We ran HLE17 on C₂Br₆Zn [P2₁/c] (at 2 GPa) and found that its calculated band gap is 2.72 eV. When ScTaCoSi₂ [C2/m] (at 2 GPa) is calculated with AM05, the calculated band gap is 0.00 eV.